{"compound": "monoclinic Ti2HfScO4", "space_group": "P2/m, #10", "method": "DFT (r2SCAN)", "density of states within about 0.2 eV of the Fermi energy [states/eV per atom]": 0.532}
{"compound": "monoclinic InAg", "space_group": "C2/m, #12", "method": "DFT (r2SCAN)", "density of states within about 0.2 eV of the Fermi energy [states/eV per atom]": 0.304, "Fermi velocity averaged over the Fermi surface [10⁵ m/s]": 12.68}
{"compound": "TiIr7", "space_group": "Fm-3m", "method": "hybrid DFT (HSE06)", "density of states within about 0.2 eV of the Fermi energy [states/eV per atom]": 0.680}
{"compound": "orthorhombic NbW3", "space_group": "Ama2, #40", "method": "DFT (PBEsol)", "remark": "doubtful", "density of states within about 0.2 eV of the Fermi energy [states/eV per atom]": 0.672}